Computed values

[r²SCAN] tetragonal tantalum dioxide (TaO₂) (I4₁/a), 300 K: frequency below which heat is carried (50%) = 65 cm-1, frequency below which heat is carried (90%) = 212 cm-1
[r²SCAN] tetragonal MnBaAsF (P4/nmm), 600 K: frequency below which heat is carried (50%) = 52 cm-1, frequency below which heat is carried (90%) = 118 cm-1
[r²SCAN+U] CrGeSbO6 (P42nm), at 600 K: frequency below which heat is carried (50%) = 99 cm-1, frequency below which heat is carried (90%) = 253 cm-1
[r²SCAN] monoclinic Sc₃BiS₆ (P2₁/m), 300 K: frequency below which heat is carried (50%) = 80 cm-1, frequency below which heat is carried (90%) = 212 cm-1
[r²SCAN] tetragonal MnZn₂CuSe₄ (I4̄2m), 300 K: frequency below which heat is carried (50%) = 36 cm-1, frequency below which heat is carried (90%) = 85 cm-1
[r²SCAN] CaGaB3O7 (Cmme), at 600 K: frequency below which heat is carried (50%) = 148 cm-1, frequency below which heat is carried (90%) = 686 cm-1
[r²SCAN+U] tetragonal IrSnCrO₆ (P4₂nm), 600 K: frequency below which heat is carried (50%) = 80 cm-1, frequency below which heat is carried (90%) = 168 cm-1
[r²SCAN] SrTiN2 (P4/nmm), at 300 K: frequency below which heat is carried (50%) = 86 cm-1, frequency below which heat is carried (90%) = 422 cm-1
[r²SCAN] tetragonal MnKP (P4/nmm), 300 K: frequency below which heat is carried (50%) = 63 cm-1, frequency below which heat is carried (90%) = 125 cm-1
[r²SCAN] hexagonal Sn₂Ca₆Ge (P6̄2m), 600 K: frequency below which heat is carried (50%) = 43 cm-1, frequency below which heat is carried (90%) = 120 cm-1
[r²SCAN] hexagonal magnesium nitride (Mg₃N₂) (P6₃/mmc), 300 K: frequency below which heat is carried (50%) = 120 cm-1, frequency below which heat is carried (90%) = 330 cm-1
[r²SCAN+rVV10] hexagonal CuKTe (P6₃/mmc), 300 K: frequency below which heat is carried (50%) = 49 cm-1, frequency below which heat is carried (90%) = 101 cm-1
[r²SCAN+rVV10] hexagonal UGdH₂I₄ (P6̄m2), 600 K: frequency below which heat is carried (50%) = 43 cm-1, frequency below which heat is carried (90%) = 82 cm-1
[r²SCAN] NaErO2 (R-3m), at 300 K: frequency below which heat is carried (50%) = 85 cm-1, frequency below which heat is carried (90%) = 173 cm-1
[r²SCAN+rVV10] ZnGaAlTe4 (I-4), at 600 K: frequency below which heat is carried (50%) = 34 cm-1, frequency below which heat is carried (90%) = 68 cm-1
[r²SCAN] tetragonal Sn₂Ba₃O₇ (I4/mmm), 600 K: frequency below which heat is carried (50%) = 57 cm-1, frequency below which heat is carried (90%) = 284 cm-1
[r²SCAN+rVV10] SrCaTe2 (P4/mmm), at 300 K: frequency below which heat is carried (50%) = 53 cm-1, frequency below which heat is carried (90%) = 101 cm-1
[r²SCAN+rVV10] trigonal CrIn₂Te₄ (P3̄m1), 300 K: frequency below which heat is carried (50%) = 33 cm-1, frequency below which heat is carried (90%) = 59 cm-1
[r²SCAN+U] MgNiPdO4 (Imma), at 300 K: frequency below which heat is carried (50%) = 66 cm-1, frequency below which heat is carried (90%) = 162 cm-1
[r²SCAN+rVV10] hexagonal SrNaAs (P6̄2m), 600 K: frequency below which heat is carried (50%) = 55 cm-1, frequency below which heat is carried (90%) = 113 cm-1
[r²SCAN] trigonal Mg₂CaAs₂ (P3̄m1), 600 K: frequency below which heat is carried (50%) = 80 cm-1, frequency below which heat is carried (90%) = 140 cm-1
[r²SCAN+rVV10] triclinic In₂ZnSe₂S₂ (P1), 600 K: frequency below which heat is carried (50%) = 35 cm-1, frequency below which heat is carried (90%) = 62 cm-1
[r²SCAN] xenotime-type lutetium phosphate, 600 K: frequency below which heat is carried (50%) = 70 cm-1, frequency below which heat is carried (90%) = 176 cm-1
[r²SCAN+rVV10] Sr2ZnBiAs (Cmc21), at 300 K: frequency below which heat is carried (50%) = 34 cm-1, frequency below which heat is carried (90%) = 98 cm-1
[r²SCAN] rhombohedral InAsO₃ (R3m), 600 K: frequency below which heat is carried (50%) = 42 cm-1, frequency below which heat is carried (90%) = 109 cm-1
[r²SCAN] orthorhombic Mg₂SrO₃ (Immm), 300 K: frequency below which heat is carried (50%) = 104 cm-1, frequency below which heat is carried (90%) = 403 cm-1
[r²SCAN+U] trigonal MnSrSbO₆ (P312), 300 K: frequency below which heat is carried (50%) = 62 cm-1, frequency below which heat is carried (90%) = 150 cm-1
[r²SCAN] CaAuAs (P63/mmc), at 300 K: frequency below which heat is carried (50%) = 38 cm-1, frequency below which heat is carried (90%) = 129 cm-1
[r²SCAN+U] tetragonal VMg₆CaO₈ (P4/mmm), 300 K: frequency below which heat is carried (50%) = 104 cm-1, frequency below which heat is carried (90%) = 260 cm-1
[r²SCAN] melilite-type Be₂Pr₂GeO₇, 600 K: frequency below which heat is carried (50%) = 56 cm-1, frequency below which heat is carried (90%) = 148 cm-1
[r²SCAN] beta-tin tetraborate, 300 K: frequency below which heat is carried (50%) = 200 cm-1, frequency below which heat is carried (90%) = 498 cm-1
[r²SCAN] tetragonal Bi₂Ni₄Ti₃Sb₂ (I4̄2m), 300 K: frequency below which heat is carried (50%) = 45 cm-1, frequency below which heat is carried (90%) = 101 cm-1